W (tungsten) (Im-3m), vacancy-trapped carbon, C adjacent to 5 W; r2SCAN (remark: not checked against measurements); interstitial C–vacancy binding energy without zero-point correction (positive = attractive): 2.09 eV; vacancy trapping energy of interstitial carbon with zero-point correction (positive when trapping is favorable): 2.11 eV
InGaZnO₄ (IGZO) (P2/m), Li(Zn)–N(O) center, Ga and Zn ordered in rows, charge +1, spin 1/2, on the O site with 2 Ga and 2 Zn at a mean 2.03 Å, about C1 symmetry, nucleus: O with 1 N at 1.35 Å and 1 In at 2.16 Å, 1.35 Å from the atom with the most spin; r²SCAN on HSE06 geometries (remark: this charge is never the stable one; in a test radical the isotropic part was over 25% off the all-electron value); ¹⁷O A_iso: -50.8 MHz; oxygen-17 anisotropic hyperfine constant b, defined by A∥ = a + 2b: -59.5 MHz
amorphous In-Ga-Zn oxide (In:Ga:Zn = 2:2:1), O atom (neighbours In at 2.09 Å (which has 5 O), In at 2.11 Å (5 O), Ga at 2.14 Å (5 O), In at 2.19 Å (6 O); 3.52 Å from the defect) at interstitial H (charge -1; as H on metal; nearest metals In at 1.9 Å, In at 2.0 Å, Zn at 2.5 Å, Ga at 2.7 Å and Zn at 3.1 Å); LAK on r²SCAN geometries (remark: such values missed their lab check; a learned potential made the glass; usually not the lowest form at this charge; includes a lasting rearrangement of the glass); ¹⁷O quadrupole coupling C_Q (eQV_zz/h): -1.23 MHz; quadrupolar asymmetry parameter ηQ: 0.69
single F-for-O substitution in an amorphous oxide with cation composition In:Ga:Zn = 3:1:1; DD-PBE0 (remark: a learned potential made the glass; not checked against measurements; the sites that gave a value needn't be typical); std. dev. of ΔEr among sites (O vacancy filling, reactant ½F₂, charge state 0 to +1, Fermi level at the CB minimum): 0.56 eV; std. dev. of ΔEr among sites (O vacancy filling, reactant ½F₂, charge state +2 to +1, Fermi level at the CB minimum): 0.53 eV
gas-phase reaction VMe4 + NH3 → VMe3(NH2) + CH4; ωB97M(2)//PBE0-D3(BJ) (remark: not checked against measurements; the barrier from the reactants' complex may be much higher); ΔH^‡ at 298 K for one step, referenced to isolated reactants: 62.7 kJ mol⁻¹
amorphous Ga2O3, O atom (neighbours Ga at 1.87 Å (which has 4 O), Ga at 1.88 Å (5 O), Ga at 1.89 Å (4 O); 2.4 Å from the defect) at an O vacancy (charge 0; the missing O was bonded to 4 Ga; nearest metals Ga at 1.5 Å, Ga at 1.8 Å, Ga at 2.3 Å, Ga at 2.3 Å and Ga at 3.4 Å); r2SCAN (remark: not checked against measurements; a learned potential made the glass; with the core hole its sign may differ); initial-state O 1s core-level binding energy shift relative to the O average in the defect-free film: 0.46 eV; defect-induced initial-state shift in the O 1s binding energy of the same atom: 0.67 eV
bare Cu(100), reaction HfCl4 → HfCl3* + Cl* at a full inhibitor layer of aniline (bound by aniline → C6H6N* + ½ H2; 3.9 per nm²), 1.01 nm² cell, gas at 10 Pa; transition-state theory on r²SCAN+rVV10 (remark: not checked against measurements; the inhibitors move aside, over an unknown barrier; the top may be a constrained point on the way into the layer; with estimated vibrations); activation energy of the reaction from the adsorbed state, from the local Arrhenius slope at 250 °C: 0.58 eV; log10 of the forward prefactor in s⁻¹ at 250 °C, with the adsorbed state as the initial state: 12.9; log k (base 10, k in s⁻¹) for the surface reaction from the adsorbed state at 250 °C: 7.3; lg(k_rev/s⁻¹), T = 250 °C: 7.5; log10 of the site-normalized forward reaction rate in s⁻¹ at 250 °C, treating the reaction as irreversible: 0.0
(3-aminopropyl)triethoxysilane adsorbed on amorphous Al2O3 with 7.2 OH per nm², non-dissociative adsorption, θ = 0.45 nm⁻²; r²SCAN+rVV10 (remark: one small patch, and a learned potential made the glass; the surface is metastable, as it has a lower form); Bader charge on the adsorbate (net, positive for electron loss): 0.03 e; adsorption-induced vacuum level shift: -0.54 eV
gas-phase reaction GaCl(OiPr)2 → Ga(OiPr)2 + Cl; a collision-limit estimate on ωB97M-V//PBE0-D3(BJ) (remark: not checked against measurements); upper limit of log10 k∞ (k∞ in s⁻¹) at 200 °C: -30.1; upper limit of log10 k∞ (k∞ in s⁻¹) at 300 °C: -21.9; upper limit of log10 k∞ (k∞ in s⁻¹) at 400 °C: -16.2
Si (silicon) (Fd-3m), Si PKA, E_PKA = 15.7 eV, one run, T = 0 K, 144 atoms, CN = 4 (Si), initial velocity along [0.03 -1 0.37], 43° off the PKA→bonded neighbor vector, impact parameter b = 1.2 Å to Si 4.3 Å ahead; r²SCAN molecular dynamics; potential energy increase ΔU with respect to the ideal lattice after 36.55 fs: 10.78 eV; potential energy increase ΔU with respect to the ideal lattice after 55.32 fs: 10.90 eV; potential energy increase ΔU with respect to the ideal lattice after 83.66 fs: 13.47 eV
Hf at the Σ5 (310)[001] symmetric tilt grain boundary in bcc Mo, substituting on the most open Mo site, one solute atom per 0.78 nm²; r2SCAN (remark: this method missed its lab check); ΔE_seg (bulk Mo substitutional reference, negative = exothermic segregation): -0.30 eV
a Si dangling bond (backed by three Si) with added OH near the interface of HfO2 on Si(001), 0.7 Å into the Si from interface 2, the lower (001) face of Si against HfO2; HISS (remark: one site in one model; the site was built around H, so may be tight; a lower structure may be missing; the passivant also bonds to other atoms; a nearby site is lower; a lower state of another sort isn't counted; not checked against measurements); BE relative to a free OH radical (positive = bound), charge state 0 initial and final: 5.67 eV; binding energy (positive if bound) relative to a free OH radical (Fermi level at the VBM of Si): 5.64 eV; binding energy (positive if bound) relative to a free OH radical (Fermi level at mid-gap of Si): 5.28 eV; binding energy (positive if bound) relative to a free OH radical (Fermi level at the CBM of Si): 4.57 eV
4H-SiC (P63mc), Pd on C's site, 4H polytype, hexagonal (h) C site, charge +2, no free-carrier scattering, averaged over directions; r²SCAN + T-matrix and Boltzmann transport (remark: this method missed its lab check on dopants that give free carriers; the defect's scattering is probably a little low; rough, as it's largely extrapolated to long waves); κph (T = 300 K, n_def = 1 × 10²¹ cm⁻³): 40.4 W/m-K
(001)-oriented polar orthorhombic Hf₀.₅Zr₀.₅O₂ (space group Pca2_1) between short-circuited vanadium-terminated VN(111) electrodes, ordered alloy, 8 cation layers thick, VN (NaCl structure) strained to the film's in-plane lattice, single-domain state, abrupt interfaces, polarization zero at cubic fluorite; r²SCAN+rVV10 (remark: this method missed its lab check; includes any change in the interface's bonding); switching-induced shift of the electron injection barrier (P away from minus toward the electrode): -0.31 eV; thick-film-scaled change in the interfacial barrier EC − EF on ferroelectric switching (P away from minus toward the electrode): -0.29 eV; effective screening length: -0.023 Å
the gas-phase dissociation HfF4(NCMe) → HfF4 + MeCN, NCMe: acetonitrile; PBE0-D3(BJ)//ωB97X-D3(BJ) (remark: not checked against measurements); BDE(0 K): 0.78 eV
amorphous oxide with a metal composition of In:Ga:Zn = 2:1:3, O atom (bonded to 2 In, 1 Ga and 1 Zn; 2.81 Å from the defect) at an O vacancy holding one H (charge -1; as H on metal; the missing O was bonded to 1 In, 2 Ga and 1 Zn; nearest metals Ga at 1.3 Å, In at 1.7 Å, Zn at 2.7 Å, Ga at 3.1 Å and Zn at 3.3 Å); r2SCAN (remark: such values missed their lab check; a learned potential made the glass; metals trap two of the electrons, and in HSE06 such forms are almost never as stable as charge +1); ¹⁷O quadrupole coupling C_Q (eQV_zz/h): 2.56 MHz; quadrupolar asymmetry parameter ηQ: 0.66
OH-terminated amorphous HfO₂ (6.7 OH nm⁻²), reaction O-H* + HfCpCl3 → O-HfCl3* + CpH (HfCpCl3 = trichloro(cyclopentadienyl)hafnium) at a full inhibitor layer of (dimethylamino)trimethylsilane (bound by SiMe3(NMe2) + H* → SiC3H9* + C2H7N; 2.5 per nm²), supercell area 1.19 nm², p_gas = 10 Pa; transition-state theory on r²SCAN+rVV10 (remark: not checked against measurements; one patch of a glass that a learned potential made; with estimated vibrations); log10(r_net / s⁻¹) per site at 150 °C, competing reactions neglected: -12.4; log10(r_net / s⁻¹) per site at 250 °C, competing reactions neglected: -10.4; log10(r_net / s⁻¹) per site at 350 °C, competing reactions neglected: -9.0
bare wurtzite ZnO(10-10), etch step *OH + *OH → *O + H2O(g) (H2O forming from OH and a neighbouring OH; once the site has reacted with 2 HCl), 1.34 nm² cell; ωB97M-V//r²SCAN+rVV10 (remark: not checked against measurements; the initial surface may have a lower form); ΔE_rxn including desorption of the products: 2.35 eV; reaction energy excluding product desorption: 1.18 eV
Co(cyclo[CCHCHCHCH]) adsorbed on Co/Si-terminated CoSi2(110); RPBE//rev-vdW-DF2 (remark: the same calculation in rev-vdW-DF2 missed its lab check); E_f [reference phases: Co(s), CH₄(g), H₂(g)]: 6.02 eV
wurtzite AlN co-doped with Ga (12.5% of cation sites) and Gd (12.5% of cation sites), zero external stress, random alloy modelled by one Al₃₆Ga₆Gd₆N₄₈ SQS; LDA (remark: the same calculation in HSE06 missed its lab check; 4f levels left out); calculated band gap Eg (counting any defect levels): 3.1 eV
gas-phase dissociative electron attachment e⁻ + Se(SiMe3)2 → Se(SiMe3)⁻ + SiMe3; ωB97M-V//ωB97X-D3(BJ) (remark: not checked against measurements); 0 K thermochemical limit for the reaction: 1.20 eV
gas-phase dissociation InMe2(vinyl)⁻ → InMe2⁻ + C2H3; ωB97M-V//ωB97X-D3(BJ) (remark: not checked against measurements); dissociation energy at 0 K: 2.18 eV
polar Pca2₁ phase of ZrO₂ with 6.25 cat.% Ce, (001) epitaxial film, biaxial strain of -2%, alloy modelled by one Zr₃₀Ce₂O₆₄ SQS, spatially uniform switching where the spacer layers turn polar and the polar layers turn into spacers; r2SCAN (remark: the same calculation in r2SCAN+rVV10 missed its lab check; real films switch at far lower fields); intrinsic coercive field from the maximum slope of the switching path, forward: 8.9 MV/cm; backward intrinsic coercive field (maximum-slope estimate from the switching path): 8.9 MV/cm
single H substituting for one O in amorphous In–Ga oxide of composition In:Ga = 1:1, mean of the values at the individual sites; r2SCAN (remark: a learned potential made the glass; not checked against measurements; leaves out levels buried in the valence band, so may be too shallow; some of its traps are shallow in r2SCAN, and may ionise in a larger cell); occupied KS defect level relative to the CBM, charge state -1: -0.44 eV